| formula | symmetry | system | method | result |
|---|---|---|---|---|
| CaRu2P2 | I4/mmm | - | LDA | mean density of states in a window of roughly ±0.2 eV centred on E_F 0.280 states/eV per atom |
| Mg3GaO | Pm-3m | - | HISS | mean density of states in a window of roughly ±0.2 eV centred on E_F 0.230 states/eV per atom |
| 1T-TaS2 | - | - | rVV10 | mean density of states in a window of roughly ±0.2 eV centred on E_F 0.548 states/eV per atom; mean carrier speed at the Fermi energy 4.901 10⁵ m/s |
| LaCu2Zn2 | I4/mmm | (110) plane strained biaxially by +3% | PBEsol | mean density of states in a window of roughly ±0.2 eV centred on E_F 0.609 states/eV per atom; strain energy per atom 4.679 meV/atom; mean biaxial stress (tension positive) 1.644 GPa |
| AgCuSn | Amm2 | - | HISS | mean density of states in a window of roughly ±0.2 eV centred on E_F 0.257 states/eV per atom; mean carrier speed at the Fermi energy 11.84 10⁵ m/s |
| ScZrAl4 | F-43m | - | r²SCAN | mean density of states in a window of roughly ±0.2 eV centred on E_F 0.362 states/eV per atom |
| PdNiGe | P4/nmm | +1.5% biaxial strain in the (110) plane | HSE12s | mean density of states in a window of roughly ±0.2 eV centred on E_F 0.135 states/eV per atom; strain energy per atom 6.126 meV/atom; mean biaxial stress (tension positive) 4.766 GPa |
| Hf2ZrS3Te3 | P3m1 | - | HSE06 | mean density of states in a window of roughly ±0.2 eV centred on E_F 0.169 states/eV per atom |